First-principles data

When a Ga dangling bond (two As and one O neighbours) near the interface of Al2O3 on Ga-terminated GaAs(001) (0.8 Å into the GaAs from interface 1, the upper cation-terminated (001) face of GaAs against Al2O3, total charge 0, reaction: Ga-H + H′2 → Ga-H′ + HH′) is calculated with RPBE (remark: one path at one site in one model; the start was held apart, and is no minimum; a doubtful saddle; no saddle lies above both ends; not checked against measurements), the activation barrier in the forward direction is 0.00 eV.
When free-standing HfO2(111) (rhombohedral R3 parent phase, thickness of 5 cation layers) (indexed on a 5.1 × 5.1 × 5.1 Å cell, with 2 H2O taken up on each face per 44 Å² cell, faces named by its polarization as cut) is calculated with PBEsol on r2SCAN+rVV10 geometries (remark: not checked against measurements), the bulk energy of the parent phase with respect to monoclinic P21/c bulk is 192.5 meV per cation.
We ran PBE0-D3(BJ) on the gas-phase reaction YCl3(thf) → YCl3 + THF (thf: tetrahydrofuran) and found that its d(Y-O) to the leaving ligand in the reactant is 2.267 Å, its total WMBO to the leaving ligand is 0.40, its relaxed force constant of the cleaved bond, before cleavage is 115 N/m, its Bader fragment charge of the leaving ligand before dissociation is 0.08 e and its bond snapping energy (electronic, unrelaxed fragments) is 162 kJ/mol.
We ran PBEsol on the band of the rock of CH3 bonded to Si (the 2nd highest in wavenumber of 3 such; 2 modes per cell) at the reacting site after the step Si-H* + SiMe3(NMe2) → Si-SiMe3* + HNMe2 on H-terminated 4H-SiC(0001) (one H per surface Si atom) (1.0 nm² supercell) (remark: the product may have lower forms) and found that its intensity-weighted band centre (harmonic) is 731 cm⁻¹.